First-principles data

Task: estimate the DFT (PBEsol) result for AuH3K [#139].
Answer: lowest Γ-point phonon frequency excluding acoustic modes (imaginary reported as negative) 57.30 cm⁻¹, average electronic part of the relative permittivity 9.551 and mean long-wavelength refractive index 3.091

Task: estimate the HSE06 hybrid DFT result for Li2NiSr [#63].
Answer: lowest Γ-point phonon frequency excluding acoustic modes (imaginary reported as negative) 53.60 cm⁻¹

Q: What does BLYP give for NiW [#51]?
A: The lowest Γ-point phonon frequency excluding acoustic modes (imaginary reported as negative) is 52.72 cm⁻¹.

Task: estimate the r2SCAN meta-GGA result for Ir7Mo [#187].
Answer: lowest Γ-point phonon frequency excluding acoustic modes (imaginary reported as negative) 87.66 cm⁻¹

Q: What does DFT (PBEsol) give for NO2SrTa [#99]?
A: The lowest Γ-point phonon frequency excluding acoustic modes (imaginary reported as negative) is 103.9 cm⁻¹.

Task: estimate the EAM (force field) result for TiPd7 [P-6m2].
Answer: lowest Γ-point phonon frequency excluding acoustic modes (imaginary reported as negative) 75.79 cm⁻¹

Q: What does r2SCAN meta-GGA give for a two-dimensional structure of cadmium bromide (in-plane uniaxial ε = +2%, ⊥ shortest lattice translation)?
A: The lowest Γ-point phonon frequency excluding acoustic modes (imaginary reported as negative) is 73.87 cm⁻¹.

Q: What does PET-OMat-S (machine-learned potential) give for Ga12Ti [#204]?
A: The lowest Γ-point phonon frequency excluding acoustic modes (imaginary reported as negative) is 46.11 cm⁻¹.

Q: What does DFT-LDA give for TaFeIrNi [Pmmm]?
A: The lowest Γ-point phonon frequency excluding acoustic modes (imaginary reported as negative) is 131.8 cm⁻¹.

Q: What does PET-MAD-S 1.6 (machine-learned potential) give for In5AsSb4 [R3m]?
A: The lowest Γ-point phonon frequency excluding acoustic modes (imaginary reported as negative) is 27.15 cm⁻¹.

Q: What does SevenNet-l3i5 (machine-learned potential) give for MgHg5S6 [R32]?
A: The lowest Γ-point phonon frequency excluding acoustic modes (imaginary reported as negative) is -87.46 cm⁻¹.

Task: estimate the PET-OMat-S (machine-learned potential) result for Co2Ni3 [#65].
Answer: lowest Γ-point phonon frequency excluding acoustic modes (imaginary reported as negative) -45.54 cm⁻¹

Q: What does SevenNet-0 (machine-learned potential) give for AcBi2HgLi2 [#164]?
A: The lowest Γ-point phonon frequency excluding acoustic modes (imaginary reported as negative) is 26.37 cm⁻¹.

Task: estimate the MACE-MPA-0 (machine-learned potential) result for Sc2TaMn2 [Cmmm].
Answer: lowest Γ-point phonon frequency excluding acoustic modes (imaginary reported as negative) 35.04 cm⁻¹

Q: What does PET-OMat-S (machine-learned potential) give for Al4As3GaN2 [#160]?
A: The lowest Γ-point phonon frequency excluding acoustic modes (imaginary reported as negative) is 47.67 cm⁻¹.

Task: estimate the MACE-MPA-0 (machine-learned potential) result for AgPdZr [#107].
Answer: lowest Γ-point phonon frequency excluding acoustic modes (imaginary reported as negative) 123.8 cm⁻¹